Computed values

Ge1 Ni1 Tb1 (space group Pnma, no. 62) was studied in DFT-r2SCAN, where its modulus of rigidity (G) equals 61 GPa and its modulus of elasticity in tension equals 155 GPa.
Within r2SCAN+rVV10, HoInSn (space group Cmcm) is found to have a modulus of rigidity (G) of 39 GPa and a modulus of elasticity in tension of 97 GPa.
Within r2SCAN+D4, Ga1 Se1 Si1 (space group R-3m, no. 166) is found to have a modulus of rigidity (G) of 25 GPa and a modulus of elasticity in tension of 61 GPa.
Al1 Se3 Y4 (space group Pm-3m, no. 221) was studied in r2SCAN+rVV10, where its modulus of rigidity (G) equals 46 GPa and its modulus of elasticity in tension equals 114 GPa.
La1 Sc1 Si1 (space group I4/mmm, no. 139) was studied in DFT-PBEsol, where its modulus of rigidity (G) equals 24 GPa and its modulus of elasticity in tension equals 64 GPa.
As1 Ca1 Cu1 (space group P6_3/mmc, no. 194) was studied in DFT-r2SCAN, where its modulus of rigidity (G) equals 50 GPa and its modulus of elasticity in tension equals 121 GPa.
Within DFT-r2SCAN, Ca1 Ga2 Mg4 (space group P4_2/mnm, no. 136) is found to have a modulus of rigidity (G) of 17 GPa and a modulus of elasticity in tension of 46 GPa.
Within DFT-r2SCAN, zinc silicate phase III is found to have a modulus of rigidity (G) of 38 GPa and a modulus of elasticity in tension of 99 GPa.
Ba1 La2 Ru1 (space group Pmmn, no. 59) was studied in DFT-PBEsol, where its modulus of rigidity (G) equals 14 GPa and its modulus of elasticity in tension equals 35 GPa.
Cu8Ga7NbO16 (space group P1) was studied in DFT-r2SCAN, where its modulus of rigidity (G) equals 28 GPa and its modulus of elasticity in tension equals 75 GPa.
Within r2SCAN+rVV10, MnOCl (space group P21/m) is found to have a modulus of rigidity (G) of 24 GPa and a modulus of elasticity in tension of 60 GPa.
YBiS3 (space group P21/m) was studied in r2SCAN+rVV10, where its modulus of rigidity (G) equals 19 GPa and its modulus of elasticity in tension equals 49 GPa.